Calculated properties

Within r²SCAN+rVV10, YCuBr4 (I4_1/a, No. 88) is found to have a cell volume per atom of 25.8 A^3/atom.
Within r²SCAN, LiCaLaF6 (P3, No. 143) is found to have a cell volume per atom of 12.4 A^3/atom.
Within r²SCAN+D4, NOCl (Pnma, No. 62) is found to have a cell volume per atom of 20.2 A^3/atom.
TaVGeC (P6_3mc, No. 186) was studied in PBE, where its cell volume per atom equals 13.2 A^3/atom.
Tl4InO2Br3 (P-4m2, No. 115) was studied in r²SCAN+rVV10, where its cell volume per atom equals 25.3 A^3/atom.
Within r²SCAN, CsCuPd2S4 (Cmmm, No. 65) is found to have a cell volume per atom of 26.4 A^3/atom.
Within r²SCAN, Ba4Hg5In3 (Pm, No. 6) is found to have a cell volume per atom of 31.9 A^3/atom.
Within PBE, Ho4Tl3 (I-43d) is found to have a cell volume per atom of 28.8 A^3/atom.
Li2BaSnSe4 (I-42m, No. 121) was studied in r²SCAN, where its cell volume per atom equals 27.3 A^3/atom.
GdZnBr5 (I-4, No. 82) was studied in r²SCAN, where its cell volume per atom equals 31.9 A^3/atom.
Within r²SCAN, LuU2O6 (P-1) is found to have a cell volume per atom of 12.8 A^3/atom.
Rb2PtBr5 (I4/mmm, No. 139) was studied in HSEsol, where its cell volume per atom equals 34.9 A^3/atom.